First-principles data

h-BN, (B(N)–Mg(B)) defect complex, using measured cell parameters, net charge -1
functional: r2SCAN
remark: such values missed their lab check, which had only other elements
initial-state B 1s core-level shift (CLS, binding-energy scale) from pristine bulk for one atom in the shell 3.1 Å from the defect center, higher in value of the shell's 2 site classes: -1.31 eV
B 1s XPS binding energy shift from the pristine host (initial-state approximation, one atom 3.5 Å away from the defect center): 0.13 eV